We ran r2SCAN+rVV10, calibrated on orthorhombic La3Sb2Te (Immm) (element: Sb) and found that its isomer shift of ¹²¹Sb is 1.14 mm/s.